Simulation summary

crystal & space group & method & result \\
\hline
TiSiO4 & R-3m & rigid-ion Morse (force field) & stiffness matrix element C44 28.25 GPa \\
NbSi2C3 & P3m1, No. 156 & SevenNet-0 (machine-learned potential) & stiffness matrix element C44 61.89 GPa; isotropic Poisson ratio (VRH) 0.320; isotropic aggregate V_P 8.271 km/s; transverse wave speed c_T in a polycrystalline solid 4.254 km/s; Debye temperature from elastic constants 625.7 K \\
Na2TaNbO6 & P4/m & MACE-MPA-0 (machine-learned potential) & stiffness matrix element C44 80.42 GPa; isotropic Poisson ratio (VRH) 0.196; isotropic aggregate V_P 6.905 km/s; transverse wave speed c_T in a polycrystalline solid 4.246 km/s; Debye temperature from elastic constants 603.1 K \\
ScPdSn & F-43m, No. 216 & GGA-PBEsol & stiffness matrix element C44 32.98 GPa; isotropic Poisson ratio (VRH) 0.350; isotropic aggregate V_P 4.627 km/s; transverse wave speed c_T in a polycrystalline solid 2.220 km/s; Debye temperature from elastic constants 269.0 K \\